Formula; Symmetry; Functional; Onset of direct absorption at 1 per μm [eV]; Calculated onset above band gap [eV]; Onset of direct absorption at 10 per μm [eV]; Direct absorption at 589 nm [per μm]; Efficiency of an ideal solar cell 0.5 μm thick by direct absorption [%]
CaMg2I6; C2/m; r2SCAN shifted to the HSE06 gap with spin–orbit coupling; 4.27; 0.12; 5.00; 0.00; 0.0
orthorhombic Ca1 O1 Se1 Zn1; No. 36; r2SCAN shifted to the HSE06 gap; 3.30; 0.10; 4.48; 0.00; 2.1